Computed values

r²SCAN+rVV10//rev-vdW-DF2 run on the reaction CCCHCHC(C)CC* → CHCHCC* + CCCC* on Ru(10-15) (remark: not checked against measurements) finished: reaction energy at infinite separation of the adsorbed species = 0.12 eV